First-principles data

Zr2PdNiSn2 (No. 160), neutral H in an interstitial position, 24-atom cell, from the pure elements | MACE-MPA-0 (machine-learned potential) | formation energy: 0.3 eV
spinel CdCr2Se4 (Fd-3m), neutral Cr vacancy, 28-atom cell, from the pure elements | DFT-PBEsol | formation energy: 2.8 eV